Within r²SCAN, Mo at the (11-23)[1-100] symmetric tilt grain boundary in hcp Ru (substituting on the most open Ru site, one solute atom per 0.83 nm²) (remark: this method missed its lab check) is found to have a segregation energy from a substitutional site in bulk Ru (negative if bound) of -0.34 eV.
F segregant at the Ti-terminated Ru(0001)/TiN(111) coincidence interface (one solute atom per 1.01 nm², matched at 16:13 surface cells, rotated by 13.9°, TiN strained by 0.3% and 0.3%) was studied in r²SCAN (remark: not checked against measurements; an idealized interface, with no sites tried inside the TiN), where its segregation energy from a substitutional site in bulk Ru (negative if bound) (most stable site) equals -3.58 eV.
Cu at the coincidence boundary between Ru (0001) and WC-prototype TaN (0001) terminated by N (substituting for Ru 1.0 Å from the interface plane, one solute atom per 1.01 nm², matched at 16:13 surface cells, rotated by 13.9°, TaN strained by 2.2% and 2.2%) was studied in r²SCAN (remark: not checked against measurements; an idealized interface, with no sites tried inside the TaN), where its segregation energy from a substitutional site in bulk Ru (negative if bound) equals -0.22 eV.
Si at the coincidence interface of Ru(0001) with Si-terminated 3C-SiC(111) (substituting for Ru 1.2 Å from the interface plane, one solute atom per 0.76 nm², matched at 4:3 surface cells, rotated by 30°, SiC strained by 1.4% and 1.4%) was studied in r²SCAN (remark: not checked against measurements; an idealized interface, with no sites tried inside the SiC), where its segregation energy from a substitutional site in bulk Ru (negative if bound) equals -0.37 eV.
Mn at the coincidence interface of Ru(0001) with O-terminated α-quartz SiO2(0001) (substituting on the most open Ru site, one solute atom per 0.82 nm², matched at 13:4 surface cells, rotated by 13.9°, SiO2 strained by -0.9% and -0.9%) was studied in r²SCAN (remark: not checked against measurements; an idealized interface, with no sites tried inside the SiO2; the solute relaxes over 1 Å off that site), where its segregation energy from a substitutional site in bulk Ru (negative if bound) equals -1.41 eV.
Within r²SCAN, Mg at the coincidence interface of Ru(0001) with β-Si3N4(0001) (substituting for Ru 0.9 Å from the interface plane, one solute atom per 1.58 nm², matched at 25:3 surface cells, rotated by 30°, Si3N4 strained by 2.6% and 2.6%) (remark: not checked against measurements; an idealized interface, with no sites tried inside the Si3N4) is found to have a segregation energy from a substitutional site in bulk Ru (negative if bound) of -1.26 eV.
Mo solute at the coincidence interface between Ru(0001) and Ti(0001) (one solute atom per 1.01 nm², matched at 16:13 surface cells, rotated by 13.9°, Ti strained by 2.2% and 2.2%) was studied in r²SCAN (remark: not checked against measurements; an idealized interface, with no sites tried inside the Ti), where its segregation energy from a substitutional site in bulk Ru (negative if bound) (most stable site) equals -0.12 eV.
Within r²SCAN, Zn impurity at the coincidence-matched Ru(0001)/Ta(110) (bcc) heterointerface (one solute atom per 0.76 nm², matched at 6:5 surface cells, rotated by 19.5°, Ta strained by 0.2% and -1.8%) (remark: not checked against measurements; an idealized interface, with no sites tried inside the Ta) is found to have a segregation energy from a substitutional site in bulk Ru (negative if bound) (most stable site) of -0.41 eV.